Calculated properties

1. WC (P-6m2), palladium diffusion via vacancies, on C's site, paired with a vacancy of C: r2SCAN (remark: not checked against measurements; an upper bound; activation energies built on it missed their lab check) Em in the (001) plane 3.86 eV, upper bound on the 3D migration barrier 5.14 eV, highest transition-state energy among the impurity hops, referenced to the ground-state impurity–vacancy complex 1.42 eV
2. the gas-phase dissociative ionization e⁻ + BCpMe2 → BCpMe⁺ + CH3 + 2 e⁻: ωB97M-V//ωB97X-D3(BJ) (remark: not checked against measurements) thermochemical reaction threshold ΔE(0 K) 8.48 eV
3. reactant-side complex (gas-phase ligand exchange, GaF3 + SiCl4 → GaClF2 + SiCl3F), singlet: PW6B95-D3(BJ)//ωB97X-D3(BJ) (remark: not checked against measurements) relative enthalpy ΔH at 298 K (isolated reactants taken as zero) -37.0 kJ/mol
4. w-AlN(0001) capacitor (Al(111) electrodes, shorted, V = 0), 8 cation planes thick, fcc Al strained to fit the film, abrupt single-domain model, polarized from bottom to top, with one N vacancy in the outermost layer at the bottom interface, one per 58 Å², neutral cell, planes counted from the interface that the polarization points away from: r2SCAN+rVV10 (remark: not checked against measurements; an electrode reconstructed) local density of states at the Fermi energy in cation plane 1 0.0048 per eV per cation, local density of states at the Fermi energy in cation plane 2 0.00043 per eV per cation, local density of states at the Fermi energy in cation plane 3 4.3e-05 per eV per cation, local density of states at the Fermi energy in cation plane 4 7.4e-06 per eV per cation, local density of states at the Fermi energy in cation plane 5 3.7e-05 per eV per cation, local density of states at the Fermi energy in cation plane 6 0.00028 per eV per cation
5. interstitial La in amorphous Y2O3, charge +3, Fermi level at mid-gap, mean over cells' lowest sites: r2SCAN (remark: not checked against measurements; a learned potential made the glass; the glass settled further in some cells) solution energy with respect to elemental bulk La -5.34 eV, incorporation energy relative to an isolated La atom -9.27 eV
6. gaseous RhCp(NH3), name: ammine(cyclopentadienyl)rhodium: CCSD(T)//ωB97X-D3(BJ) (remark: not checked against measurements; spin-contaminated; the ion is at best metastable) VDE of the anion after isomerisation 0.65 eV
7. non-defect Al-O bond near the interface of a-SiO2 covered by a-Al2O3, 0.1 Å into the amorphous Al2O3 from interface 2, total charge 0, reaction: Al-O + H2 → Al-H + H-O: HSE06 (remark: one path at one site in one model; the bonds that change differ from those named; more than one step, with one saddle converged; not checked against measurements) Ea (forward) 1.76 eV, reverse reaction barrier 1.07 eV
8. pristine Rh(111), intact adsorbed SiH3(NiPr2), coverage 1.01 per nm²: r2SCAN on r2SCAN+rVV10 geometries (remark: at best metastable, as a reacted form is lower) Φ (with adsorbate) 4.66 eV
9. amorphous InGaZnO4 of low density (5.24 g/cm³), metal atom (of those within 4 Å) whose 1s level changes most at an O vacancy (charge +2): HSE06 ΔSCF on r2SCAN geometries (remark: not checked against measurements; a learned potential made the glass; some sites aren't minima in HSE06; most sites include a lasting rearrangement of the glass) 1σ of the Zn 2p CLS (N = 21 sites with Zn as that atom) 0.54 eV
10. thermal ALD of TiSi on Si-terminated TiSi(210) (axes b < c < a) from TiCpCl3, then SiH4, doses: 10 Pa for 2 s then 100 Pa for 10 s, with 5 s purges: a mean-field microkinetic model on rev-vdW-DF2 (worse than guessing on published processes) (remark: this model missed its lab check; the model has no sink for the precursor's carbon, so any that stays limits growth; some by-products' volatility is assumed; no growth of TiSi, with solid SiC favoured; that may be false, as this functional puts deposition too far uphill) net per-cycle Si growth at 100 °C 0.00 atoms/nm², net per-cycle Ti growth at 100 °C 0.00 atoms/nm², net per-cycle Si growth at 200 °C 0.00 atoms/nm², net per-cycle Ti growth at 200 °C 0.00 atoms/nm², net per-cycle Si growth at 300 °C 0.00 atoms/nm², net per-cycle Ti growth at 300 °C 0.00 atoms/nm²
11. amorphous In-Ga-Zn oxide (In:Ga:Zn = 5:1:3), O atom (bonded to 1 In and 3 Zn; 3.98 Å from the defect) at interstitial H (charge -1; as a hydroxyl; nearest metals In at 2.5 Å, In at 2.5 Å, Zn at 2.5 Å, In at 2.6 Å and In at 2.7 Å): r2SCAN (remark: not checked against measurements; a learned potential made the glass; it may ionize in a larger cell; metals trap two of the electrons, and in HSE06 such forms are almost never as stable as charge +1; includes a lasting rearrangement of the glass; without the cell's charged background, about 0.2 eV higher per unit of positive charge; with the core hole its sign may differ) initial-state oxygen 1s core-electron binding energy minus its mean value in the film without defects -0.05 eV, initial-state O 1s core-level binding energy shift relative to the same atom in the defect-free structure 0.00 eV
12. amorphous Ta2O5 with 4.7 OH per nm², N atom (in C8H26HfN4; bonded to H, 2 C and Hf; donating an H bond to O; one of 2 alike) of reacted Hf(NMe2)4 (turned into C8H26HfN4 (with H2 from the slab, on O)), coverage 0.79 per nm²: r2SCAN+rVV10 (remark: one small patch, and a learned potential made the glass; the surface is metastable, as it has a lower form; other products may be lower) N–H bond length 1.02 Å, length of the shortest nitrogen–carbon bond 1.47 Å, maximum N–C bond length 1.48 Å, N–Hf bond length 2.34 Å, H···A contact length of the donated hydrogen bond (A = O) 2.05 Å, height h above the top non-H atom of the adsorbate-free slab 0.0 Å
13. diamond (C), Cl_i, charge -1: PBEsol (partly with r2SCAN force constants) + T-matrix (remark: not checked against measurements; from a small supercell, whose images affect the defect strongly) frequency of the lowest phonon-scattering resonance, sharp or broad, determined from scattering phase shifts 7.2 THz
14. Ru (P63/mmc), interstitial H paired with W substituting for Ru, 96-site supercell, 3.32 Å apart, sharing 3 host neighbours, H beside 6 Ru: r2SCAN (remark: not checked against measurements) binding energy (positive for attraction) 0.022 eV
15. pristine Al(111), ordered monolayer of the thiol C11H24OS (R-SH → RS* + ½ H2, R = 11-hydroxyundecyl), 4.15 molecules per nm², 2 per cell: BEEF-vdW on rev-vdW-DF2 geometries (remark: this kind of calculation missed its lab check; such changes were mostly too negative; a thicker slab binds a little more weakly) overlayer-induced change in work function ΔW -0.89 eV
16. the reaction cyclo[CH2CH2CH2CH2CH]* → cyclo[CH2CH2CH2CHCH]* + H* on Cu(111): optB88-vdW//rev-vdW-DF2 (remark: not checked against measurements) reaction energy relative to isolated adsorbed species, without coadsorbate interactions -0.11 eV
17. Mo(C6H6)2(g) + 10 O3(g) → Mo(s) + 12 CO2(g) + 6 H2O(g): optB88-vdW//rev-vdW-DF2 (remark: this method missed its lab check, putting depositions too far uphill) electronic energy of reaction -76.86 eV, reaction free energy at 200 °C with each gas at 1 bar -81.13 eV, reaction free energy at 300 °C with each gas at 1 bar -82.13 eV, reaction free energy at 400 °C with each gas at 1 bar -83.11 eV
18. pristine Au(111), ordered monolayer of the phosphonic acid C6H7O3P (R-PO(OH)2 → RPO3* + H2, R = phenyl), 3.92 molecules per nm², 2 per cell: optB88-vdW on rev-vdW-DF2 geometries (remark: not checked against measurements; without the herringbone reconstruction) average reaction energy per adsorbate (uncoated surface and gas as reference, negative = favourable) 0.69 eV
19. amorphous GeO2, reaction Ge-O + HBr → Ge-Br + H-O of one molecule with one Ge-O bond, at one 1.74 Å bond picked as typical, with the attacked Ge bonded to 4 O, and the leaving O to 2 Ge at an angle of 127° to the bond: PBE0-D3(BJ) on r2SCAN+rVV10 geometries (remark: barely checked against measurements; a learned potential made the glass; probably about 0.2 eV too low, to judge by coupled cluster on molecules; the attacked bond doesn't fully break; a higher saddle may lie on the way) transition-state energy relative to the gas-phase molecule and pristine glass 0.77 eV, reaction barrier measured from the molecule's most stable state beside the bond 1.24 eV
20. bilayer with SnS2 below and SnSSe above, AbC BaC stacking, SnSSe layered Se-Sn-S from the bottom, sites lettered from the bottom, anions in capitals, strained to a common lattice: rev-vdW-DF2 with spin-orbit coupling (remark: not checked against measurements) valence-band maximum (VBM) at Γ vs. vacuum above the slab -6.244 eV, layer 1 character of the valence-band maximum (bottom layer = 1) 0.00 %, layer 2 character of the valence-band maximum (bottom layer = 1) 100 %, EC(M) − E_vac,top -5.795 eV, wavefunction weight on layer 1 from the bottom at the conduction band edge Ec 86 %, wavefunction weight on layer 2 from the bottom at the conduction band edge Ec 14 %
21. m-Hf0.5Zr0.5O2 (-111) slab in vacuum (P21/c, 6 cation layers), Hf and Zr in alternate planes, 2×1 cell, bare, doped with 2 Y for Hf and 1 O vacancy per 88 Å² cell, dopants in the second cation layer: LDA on r2SCAN+rVV10 geometries (remark: not checked against measurements; includes a move of the O vacancy to the surface) solution energy relative to bixbyite Y2O3 and monoclinic HfO2 0.349 eV per Y, doping-induced change in the vacuum level difference (dopant-side surface minus opposite surface) -0.29 eV
22. clean Si(001)-2×1, strained by −3.0% in its plane, neutral Bi atom on Si's site, 2.22 nm² cell: r2SCAN+rVV10 average bismuth–host bond length in the first atomic layer of the surface 2.70 Å, mean Bi–host bond distance with Bi in the 2nd atomic layer 2.67 Å, ⟨d(Bi–host)⟩, layer 3, between dimer rows 2.63 Å, mean bismuth–host bond length in the third atomic layer under a dimer row 2.72 Å, mean nearest-neighbour Bi–host distance in the fourth atomic layer, between dimer rows 2.63 Å, average Bi–host bond length, fourth atomic layer, beneath a dimer row 2.60 Å
23. Cu2O (Pn-3m), interstitial H, charge +1, Cs symmetry, local vibrational mode: the 5th highest of 6 found about its light atoms, mostly of atoms other than the defect's H, in a phonon gap: r2SCAN (remark: its lab check passed, but had no case like this; the structure may be metastable in r2SCAN) H→D isotope shift of the defect's harmonic vibrational frequency -16.6 cm-1, ratio of harmonic wavenumbers before and after replacing the H atom in the defect with deuterium 1.036, harmonic wavenumber shift Δν for ¹⁸O-for-¹⁶O substitution at one oxygen atom 0.98 Å from the defect's hydrogen -17.9 cm-1
24. amorphous In-Ga-Zn-O (In:Ga:Zn = 3:2:1), O atom (bonded to 2 Ga and 1 Zn; 2.23 Å from the defect) at interstitial H (charge +1; as a hydroxyl; nearest metals Ga at 2.4 Å, Zn at 2.7 Å, In at 2.7 Å, Ga at 2.8 Å and In at 3.2 Å): HSE06 on r2SCAN geometries (remark: such values missed their lab check; a learned potential made the glass) ¹⁷O quadrupolar coupling constant C_Q 6.14 MHz